Computed values

## fluorinated wurtzite-phase ZnO(10-10) carrying 11.9 F/nm², surface Zn atom (bonded to 2 F and O, and to C of the adsorbate; 1.2 Å below the adsorbate-free surface's top heavy atom) beside reacted AlMe2Cl (split into C2H6Al (on F, O and Zn) and Cl (on Zn)), adsorption density 0.75 nm⁻²
r²SCAN+rVV10 results
remark: the surface is metastable, as it has a lower form; other products may be lower
shortest Zn-F bond distance: 1.96 Å
d_max(Zn–F): 1.98 Å
r(Zn-O): 2.08 Å
interatomic distance of the Zn-C bond (substrate to adsorbate): 2.15 Å